Crystal	Space group	System	Theory	Remark	Result
K2Li4LuScSb4	C2/m	-	r²SCAN0	-	calculated direct gap E_g,dir 1.853 eV
Ge2Sn2TeSSe2	Cm, no. 8	-	hybrid DFT (HSE06)	-	calculated direct gap E_g,dir 0.966 eV
MoWS3Te	-	nanosheet	HSE06@PBE	-	calculated direct gap E_g,dir 1.865 eV
Sc2Ge2O7	Fd-3m	on the lattice of Sc2Ti2O7	hybrid DFT (HSE06)	-	calculated direct gap E_g,dir 5.336 eV
rocksaline WMgN2	-	-	GW (G0W0 from HSE06)	-	calculated direct gap E_g,dir 2.557 eV
K2Sn4SeS7	P1	+1% biaxial strain in the (010) plane	hybrid DFT (HSE06)	-	calculated direct gap E_g,dir 2.869 eV
hafnium tin selenide (HfSn2Se6)	R-3, no. 148	(0001) in-plane biaxial strain of -1%	r²SCAN+D3(BJ)	-	calculated direct gap E_g,dir 0.836 eV
sodium cadmium indium selenide (NaCd2InSe4)	I-42m, no. 121	-	DFT-PBEsol	-	calculated direct gap E_g,dir 0.897 eV
CH4N2Te	Pnma, no. 62	-	HSE06+D3	-	calculated direct gap E_g,dir 3.746 eV
Sn3HfS6Se2	P3m1, no. 156	(10-10) in-plane biaxial strain of +3%	HSE03	-	calculated direct gap E_g,dir 1.553 eV
beryllium magnesium sulfide (BeMg3S4)	I-42m, no. 121	fixed BeCd3S4 cell	HSE03	-	calculated direct gap E_g,dir 4.070 eV; hole effective mass (harmonic mean over directions) 0.648 mₑ
C14Cl8S2	P21/c, no. 14	-	DFT (LDA)	-	calculated direct gap E_g,dir 1.996 eV
mercury zinc telluride (HgZnTe2)	Pm, no. 6	-	TPSSh	-	calculated direct gap E_g,dir 0.802 eV
Cu2CoAlO4	P-3m1	-	hybrid DFT (HSE06)	-	calculated direct gap E_g,dir 3.258 eV
Na2SiSe3	Cmc21	-	M08-HX	-	calculated direct gap E_g,dir 5.328 eV
C8H7NTe2	P21, no. 4	-	HSE06+D3	-	calculated direct gap E_g,dir 1.309 eV
SrBa2Na3AsSb2	Amm2, no. 38	-	DFT (r2SCAN)	-	calculated direct gap E_g,dir 1.248 eV
Sc2S2Te	Immm	-1.5% biaxial strain in the (001) plane	GW (G0W0 from r²SCAN)	-	calculated direct gap E_g,dir 2.641 eV
In2Ga3AsSb4	R3m	-	HISS+SOC	-	calculated direct gap E_g,dir 0.205 eV
potassium sodium zinc oxide (KNaZn3O4)	Cm, no. 8	-	DFT-PBEsol	-	calculated direct gap E_g,dir 1.126 eV
magnesium nickel oxide (MgNi2O3)	Cmmm, no. 65	fixed MgCu2O3 cell	hybrid DFT (HSE06)	doubtful: the run may have ended in a false, metastable or unconverged electronic or spin state	calculated direct gap E_g,dir 1.102 eV; maximum atom-resolved spin moment 0.027 μB
Cd2SiO4	I4/mmm, no. 139	-	B3LYP	-	calculated direct gap E_g,dir 3.825 eV
Cd2PbSTe2	Imm2, no. 44	(001) in-plane biaxial strain of +0.5%	mTASK	-	calculated direct gap E_g,dir 2.573 eV
hafnium zirconium platinum sulfide (HfZrPtS6)	Cm, no. 8	-	hybrid DFT (HSE06)	-	calculated direct gap E_g,dir 1.917 eV